DFT results

The (001) surface of Mn2Pd3 (I4/mmm) was studied in RPBE (remark: on (001), next to Pd), where its barrier to splitting gaseous CH4 in RPBE equals 1.52 eV, its transition-state energy for splitting CH4 in RPBE equals 1.52 eV and its energy of CH4's fragments side by side in RPBE equals 1.35 eV.
The (110) surface plane of GaAs was studied in RPBE (remark: on (110), C next to Ga, H to As), where its barrier to splitting gaseous CH4 in RPBE equals 2.131 eV, its transition-state energy for splitting CH4 in RPBE equals 2.13 eV and its energy of CH4's fragments side by side in RPBE equals 0.67 eV.
Within RPBE, the (211) surface plane of Y2Ru (I4/mcm) (remark: on (211), C next to Y, H to Ru and Y) is found to have a barrier to splitting gaseous CH4 in RPBE of 1.015 eV, a transition-state energy for splitting CH4 in RPBE of 1.01 eV and an energy of CH4's fragments side by side in RPBE of -0.28 eV.
The (114) surface plane of Pd12SnBi3 (P4/mmm) was studied in RPBE (remark: on (114), next to Pd), where its barrier to splitting gaseous CH4 in RPBE equals 1.49 eV, its transition-state energy for splitting CH4 in RPBE equals 1.49 eV and its energy of CH4's fragments side by side in RPBE equals 1.17 eV.
Within RPBE, the (10-10) surface plane of AcMg6Zn4 (P-6m2) (remark: on the Ac side of (10−10), C next to Ac, H to Ac and Zn) is found to have a barrier to splitting gaseous CH4 in RPBE of 1.21 eV and a transition-state energy for splitting CH4 in RPBE of 1.21 eV.
Within RPBE, the (111) surface plane of LaRu2B2 (Fddd) (remark: on (111), next to Ru) is found to have a barrier to splitting gaseous CH4 in RPBE of 0.783 eV and a transition-state energy for splitting CH4 in RPBE of 0.78 eV.
The (0001) surface plane of Zr2AlC MAX phase was studied in RPBE (remark: on the Zr side of (0001), next to Zr), where its barrier to splitting gaseous CH4 in RPBE equals 0.717 eV, its transition-state energy for splitting CH4 in RPBE equals 0.72 eV and its energy of CH4's fragments side by side in RPBE equals -1.72 eV.
The (0001) surface plane of Hf5Ge3 (P6_3/mcm) was studied in RPBE (remark: on the Hf side of (0001), next to Hf), where its barrier to splitting gaseous CH4 in RPBE equals 0.49 eV, its transition-state energy for splitting CH4 in RPBE equals 0.49 eV and its energy of CH4's fragments side by side in RPBE equals -0.99 eV.
The (11-21) surface plane of Fe2P-type Pd2Ge was studied in RPBE (remark: on the second side of (11−21), next to Pd), where its barrier to splitting gaseous CH4 in RPBE equals 1.17 eV, its transition-state energy for splitting CH4 in RPBE equals 1.17 eV and its energy of CH4's fragments side by side in RPBE equals 0.86 eV.
The (10-10) surface plane of Sc5Ge3 (P6_3/mcm) was studied in RPBE (remark: on the Sc side of (10−10), nearest to Sc), where its barrier to splitting gaseous CH4 in RPBE equals 0.46 eV, its transition-state energy for splitting CH4 in RPBE equals 0.46 eV and its energy of CH4's fragments side by side in RPBE equals -1.13 eV.
The (010) surface plane of Fe3Al2Si3 (P-1) was studied in RPBE (remark: on (010), next to Fe), where its barrier to splitting gaseous CH4 in RPBE equals 0.912 eV and its transition-state energy for splitting CH4 in RPBE equals 0.91 eV.